Simulation summary

Q: What does HSE06 give for Fe at an interstitial site in β-silicon nitride (M_tot = 2 μ_B at q = 0, M_tot = 3 μ_B at q = -1, metastable state at q = 0) (remark: a lower electronic state was found)?
A: The mass-weighted displacement ΔQ between charge states 0 and -1 is 4.14 amu^½ Å and the maximum displacement of any atom between the q = 0 and q = -1 geometries is 0.47 angstrom.